First-principles data

| compound | space group | system | theory | remark | highest zone-center phonon frequency [cm⁻¹] |
|---|---|---|---|---|---|
| perovskite-type RbNbO3 | Amm2 | +2.4% axial strain along [001] at fixed cross-section | DFT (PBEsol) | without LO-TO splitting | 626 |